DFT results

amorphous Ta2O5 between TiN(001) electrodes with 5.2 more O per nm², model's 2 Ta atoms bonded to six O and one N in the amorphous Ta2O5 in a stack / PBEsol on r²SCAN geometries (remark: atoms' shifts narrowly missed their lab check; one small model of the interface; the shift's zero is unsure by a few tenths of an eV) / site-averaged initial-state Ta 4f XPS shift relative to the mean line 3 to 5.5 Å away from the metal in amorphous Ta2O5 0.19 eV / lowest Ta 4f binding energy shift without final-state screening, with zero at the mean line in amorphous Ta2O5 at a distance of 3 to 5.5 Å from the metal 0.08 eV / highest Ta 4f binding energy shift in the initial-state approximation, relative to the average binding energy in amorphous Ta2O5 at 3–5.5 Å from the metal 0.29 eV